DFT results

With r2SCAN+rVV10, we obtain for the ligand transfer O* + TaF5 → O-TaF4* + F*, which hands F to a top Zn atom (originally bonded to 3 O) on clean (10-10)-oriented slab of wurtzite ZnO (1.34 nm² cell) a length of the newly formed F-Zn bond in the product of 1.91 Å and a length of the newly formed Ta-O bond in the product of 2.03 Å.